We ran r²SCAN+SOC on intermetallic Ir2CuPd in F222, No. 22 (remark: doubtful) and found that its energy of mixing from IrCu and IrPd in the I41/amd structure is -28.40 meV/atom.